Simulation summary

## cubic Rb2MgCdF6 [Fm-3m, no. 225], Hg substitutional on Cd, 1/4 substitution
DD-PBE0 results
calculated largest energy gap near the Fermi level: 9.094 eV
calculated energy of the lowest unoccupied state relative to the highest occupied state: 9.094 eV